tungsten(IV) telluride, $\mathrm{Nb_{W}}$ in a sheet, substitution level 1/12 | DFT (PBE) | work function: 4.80 eV
RuIr, (110)-oriented slab, roughly 8 Å in thickness, a {100} face of the cubic parent, outermost iridium substituted with nickel | DFT (PBEsol) | work function: 4.95 eV
Mg$_{3}$Sn, (0001)-oriented slab, ≈10 Å thick, Mg → Zn substitution at the outermost Mg sites | DFT (PBE) | work function: 3.83 eV
Sc$_{4}$AlN$_{5}$ (C2/m, monoclinic), (100) face, 13.6 Å thick film | DFT (PBE) | work function: 3.22 eV
Mo$_{2}$AsP (Pmc2$_{1}$, orthorhombic), (010) face, 12.8 Å thick film | DFT (PBE) | work function: 3.50 eV
TiSnS$_{2}$Se$_{2}$, $\mathrm{Bi_{Sn}}$ in a sheet, 25% Bi doping | DFT (PBEsol) (remark: doubtful) | work function: 5.76 eV
nickel monoaluminide, (110)-oriented slab, ≈14 Å thick, Al → Ti substitution at the outermost Al sites | DFT (PBEsol) | work function: 4.19 eV
RuGe (Pm-3m, cubic), (110) face, 4.3 Å thick film | DFT (PBE) | work function: 4.61 eV